When Mo(CO)6 adsorbed on a full inhibitor layer of HCOOH (bound by HCOOH + OH* → CHO2* + H2O; 4.1 per nm²), less one molecule per cell, on a-SiO2 with an OH site density of 4.1 sites/nm² (1.45 nm² cell, gas at 10 Pa) is calculated with transition-state theory on optB88-vdW//r²SCAN+rVV10 (remark: not checked against measurements; one patch of a glass that a learned potential made; the slab has a lower form; with estimated vibrations), the log10 of the equilibrium fractional coverage by the intact molecule, ignoring reactions (250 °C) is -3.3.

We ran transition-state theory on optB88-vdW//r²SCAN+rVV10 on SiH2I2 adsorbed on a full inhibitor layer of aniline (bound by aniline → C6H6N* + ½ H2; 2.0 per nm²) on bare tungsten(110) (1.48 nm² cell, gas at 10 Pa) (remark: not checked against measurements; with estimated vibrations) and found that its log10 of the equilibrium fractional coverage by the intact molecule, ignoring reactions (400 °C) is 0.0.

We ran transition-state theory on rev-vdW-DF2//r²SCAN+rVV10 on trichloro(propyl)silane adsorbed on bare ruthenium(0001) (1.01 nm² cell, gas at 10 Pa) (remark: this method missed its lab check on desorption) and found that its log10 of the equilibrium fractional coverage by the intact molecule, ignoring reactions (250 °C) is -6.1.

When aniline adsorbed on a-Al2O3 surface covered with fluorine at 7.2 atoms/nm² (1.11 nm² cell, gas at 10 Pa) is calculated with transition-state theory on r²SCAN+rVV10 (remark: not checked against measurements; includes a rearrangement of the surface; one patch of a glass that a learned potential made; the slab has a lower form), the log10 of the equilibrium fractional coverage by the intact molecule, ignoring reactions (250 °C) is 0.0.

When MoO2Cl2 adsorbed on a full inhibitor layer of CF3COOH (bound by CF3COOH + NH2* → C2O2F3* + NH3; 3.4 per nm²) on NH2/NH-terminated amorphous Si3N4 (4.3 NH2/nm², 4.3 NH/nm²) (1.16 nm² cell, gas at 10 Pa) is calculated with transition-state theory on r²SCAN+rVV10 (remark: not checked against measurements; one patch of a glass that a learned potential made; the slab has a lower form; with estimated vibrations), the log10 of the equilibrium fractional coverage by the intact molecule, ignoring reactions (400 °C) is -7.5.

When H2 adsorbed on amorphous HfO2 surface with 6.7 OH groups per nm² on which MoF6 has dissociated into adsorbed MoF5 and F (one O atom moves from the surface to Mo as the product relaxes) (1.19 nm² cell, gas at 10 Pa) is calculated with transition-state theory on r²SCAN+rVV10 (remark: not checked against measurements; one patch of a glass that a learned potential made; the precursor's own reaction is doubtful), the log10 of the equilibrium fractional coverage by the intact molecule, ignoring reactions (250 °C) is -7.9.

When tetrakis(dimethylamido)hafnium adsorbed on a full inhibitor layer of butanethiol (bound by BuSH → C4H9S* + ½ H2; 5.6 per nm²) on bare (100) face of TiN (1.78 nm² cell, gas at 10 Pa) is calculated with transition-state theory on r²SCAN+rVV10 (remark: not checked against measurements; its electronic state is in doubt; the reference layer relaxed to a lower form; with estimated vibrations), the log10 of the equilibrium fractional coverage by the intact molecule, ignoring reactions (250 °C) is -10.8.

We ran transition-state theory on rev-vdW-DF2//r²SCAN+rVV10 on MoCl5 adsorbed on a full inhibitor layer of methanesulfonic acid (bound by MeSO3H → CH3SO3* + ½ H2; 5.9 per nm²) on bare molybdenum(110) (1.54 nm² cell, gas at 10 Pa) (remark: not checked against measurements; each molecule is taken to wait as the bound ion; the adsorbed precursor is ionized, so this holds only at about one per cell; with estimated vibrations) and found that its log10 of the equilibrium fractional coverage by the intact molecule, ignoring reactions (400 °C) is -5.0.